First-principles data

[r2SCAN] BaPt2Ga (P63/mmc): intensity reflection coefficient at 450 nm = 38 %, intensity reflection coefficient at 550 nm = 50 %, intensity reflection coefficient at 633 nm = 53 %, intensity reflection coefficient at 650 nm = 56 %
[r2SCAN] Ni4CoFeS8 (F-43m): intensity reflection coefficient at 450 nm = 43 %, intensity reflection coefficient at 550 nm = 48 %, intensity reflection coefficient at 633 nm = 49 %, intensity reflection coefficient at 650 nm = 48 %
[r2SCAN] Y2Pd3AgSi4 (P-4m2): intensity reflection coefficient at 450 nm = 42 %, intensity reflection coefficient at 550 nm = 50 %, intensity reflection coefficient at 633 nm = 50 %, intensity reflection coefficient at 650 nm = 50 %
[r2SCAN] Zr3Pd2In3 (P-62m): intensity reflection coefficient at 450 nm = 49 %, intensity reflection coefficient at 550 nm = 54 %, intensity reflection coefficient at 633 nm = 55 %, intensity reflection coefficient at 650 nm = 55 %
[r2SCAN] ScZr3Ru4 (R-3m): intensity reflection coefficient at 450 nm = 47 %, intensity reflection coefficient at 550 nm = 48 %, intensity reflection coefficient at 633 nm = 54 %, intensity reflection coefficient at 650 nm = 55 %
[r2SCAN] NiRh2Zn (P4/mmm): intensity reflection coefficient at 450 nm = 62 %, intensity reflection coefficient at 550 nm = 61 %, intensity reflection coefficient at 633 nm = 68 %, intensity reflection coefficient at 650 nm = 69 %
[r2SCAN] Sc3InN2 (P63/mmc): intensity reflection coefficient at 450 nm = 31 %, intensity reflection coefficient at 550 nm = 48 %, intensity reflection coefficient at 633 nm = 52 %, intensity reflection coefficient at 650 nm = 52 %
[r2SCAN] NiPt3Zn4 (I4/mmm): intensity reflection coefficient at 450 nm = 51 %, intensity reflection coefficient at 550 nm = 58 %, intensity reflection coefficient at 633 nm = 60 %, intensity reflection coefficient at 650 nm = 61 %